DFT results

r2SCAN gives MoRu<sub>3</sub>Si<sub>3</sub>Zr<sub>2</sub> (Amm2) ((001) plane strained biaxially by -0.75%) a largest Si–ligand distance in the first coordination shell of 2.786 Å and a strain perpendicular to the (001) plane of 0.648 %.
PBE gives orthorhombic tridymite (SiO2) (C2221) (+2% uniaxial strain along [010]) a largest Si–ligand distance in the first coordination shell of 1.627 Å and a ⟨ε<sub>⊥</sub>⟩ of -0.413 %.
PBE gives Hf2ZrSiO8 (Cm) (at 5 GPa) a largest Si–ligand distance in the first coordination shell of 1.857 Å and a ΔV/V<sub>0</sub> of -7.128 %.
PBEsol gives O<sub>6</sub>Si<sub>2</sub>Sn (C2) (uniaxial [001] strain of +1%) a largest Si–ligand distance in the first coordination shell of 1.638 Å and a ⟨ε<sub>⊥</sub>⟩ of -0.241 %.
r2SCAN gives Si2GeO6 (C222) (at 10 GPa) a largest Si–ligand distance in the first coordination shell of 1.591 Å and a ΔV/V<sub>0</sub> of -7.424 %.
PBE gives ordered Ge<sub>1.5</sub>Si<sub>1.5</sub>N<sub>4</sub> (Pm) (uniaxial [100] strain of +3%) a largest Si–ligand distance in the first coordination shell of 1.789 Å and a ⟨ε<sub>⊥</sub>⟩ of -0.819 %.
PBEsol gives ZrHfGe2Si2 (C2) (-2.25% uniaxial strain along [001]) a largest Si–ligand distance in the first coordination shell of 3.444 Å and a ⟨ε<sub>⊥</sub>⟩ of 0.483 %.
LDA predicts that Si<sub>4</sub>TaV (P2) ((001) plane strained biaxially by +2%) has a largest Si–ligand distance in the first coordination shell of 3.219 Å and a strain perpendicular to the (001) plane of -0.843 %.
PBE predicts that GeN<sub>2</sub>OSi (Cc) (at p = 2 GPa) has a largest Si–ligand distance in the first coordination shell of 1.743 Å and a ΔV/V<sub>0</sub> of -2.179 %.
PBEsol predicts that ordered Hf<sub>0.5</sub>Ti<sub>0.5</sub>Si<sub>2</sub> (Amm2) has a largest Si–ligand distance in the first coordination shell of 2.774 Å.
PBEsol predicts that Ge3Si11 (Imm2) has a largest Si–ligand distance in the first coordination shell of 2.391 Å.
PBE gives Au<sub>4</sub>CeSi<sub>2</sub> (Cmmm) ((100) plane strained biaxially by -3%) a largest Si–ligand distance in the first coordination shell of 2.547 Å and a strain perpendicular to the (100) plane of 3.232 %.